Within r2SCAN meta-GGA, ScHI2 (space group R3m, No. 160) (temperature: 300, carriers: holes, doping: 19) is found to have a high-frequency dielectric constant used as input to AMSET of 6.2.
Within r2SCAN meta-GGA, RbNaPb2O3 (space group R32) (temperature: 300, carriers: holes, doping: 19) is found to have a high-frequency dielectric constant used as input to AMSET of 4.4, a DC dielectric constant specified in the AMSET settings of 9.4, an effective PO phonon energy ħω_PO of 38 meV and a longitudinal modulus used as AMSET input of 50 GPa.
lithium orthovanadate (space group I-42m, No. 121) (temperature: 900, carriers: electrons, doping: 19) was studied in r2SCAN meta-GGA, where its high-frequency dielectric constant used as input to AMSET equals 3.1, its DC dielectric constant specified in the AMSET settings equals 6.5, its effective PO phonon energy ħω_PO equals 88 meV and its longitudinal modulus used as AMSET input equals 123 GPa.
Within perturbation theory (r2SCAN), o-silicon diphosphide (space group Pnma, No. 62) (temperature: 300, bands: hse06, carriers: holes, doping: 19) is found to have a high-frequency dielectric constant used as input to AMSET of 7.8.
Ca2Li2Se3 (space group R-3m, No. 166) (temperature: 300, bands: hse06, carriers: holes, doping: 19) was studied in perturbation theory (r2SCAN), where its high-frequency dielectric constant used as input to AMSET equals 4.7.
Within perturbation theory (PBEsol), CuHoS2 (space group P3m1, No. 156) (temperature: 300, carriers: holes, doping: 19) is found to have a high-frequency dielectric constant used as input to AMSET of 9.1.
Al4Ga2O9 (space group C2/c, No. 15) (temperature: 300, bands: hse06, carriers: holes, doping: 19) was studied in perturbation theory (r2SCAN), where its high-frequency dielectric constant used as input to AMSET equals 3.4.
Zn3Li4O5 (space group C2, No. 5) (temperature: 300, carriers: holes, doping: 19) was studied in r2SCAN meta-GGA, where its high-frequency dielectric constant used as input to AMSET equals 3.5, its DC dielectric constant specified in the AMSET settings equals 9.0, its effective PO phonon energy ħω_PO equals 64 meV and its longitudinal modulus used as AMSET input equals 179 GPa.
Within r2SCAN meta-GGA, CdBaTe2 (space group I4/mcm, No. 140) (temperature: 300, carriers: electrons, doping: 19) is found to have a high-frequency dielectric constant used as input to AMSET of 8.0.
SnGeP4 (space group Pnma) (temperature: 300, bands: hse06, carriers: holes, doping: 19) was studied in perturbation theory (r2SCAN), where its high-frequency dielectric constant used as input to AMSET equals 9.6.
Be2GeO4 (space group I-42d, No. 122) (temperature: 300, bands: hse06, carriers: electrons, doping: 19) was studied in perturbation theory (r2SCAN), where its high-frequency dielectric constant used as input to AMSET equals 3.2.
Within r2SCAN meta-GGA, BaMg2Sb2 (space group P-3m1) (temperature: 600, carriers: holes, doping: 19) is found to have a high-frequency dielectric constant used as input to AMSET of 8.8.
Within perturbation theory (PBEsol), SmRbSe2 (space group R-3m, No. 166) is found to have a high-frequency dielectric constant used as input to AMSET of 5.8.
CsCu3O2 (space group P-3m1) (temperature: 300, bands: hse06, carriers: holes, doping: 19) was studied in perturbation theory (r2SCAN), where its high-frequency dielectric constant used as input to AMSET equals 4.5.
BeSr2N2 (space group I4/mmm, No. 139) (temperature: 300, bands: hse06, carriers: holes, doping: 19) was studied in perturbation theory (r2SCAN), where its high-frequency dielectric constant used as input to AMSET equals 5.0.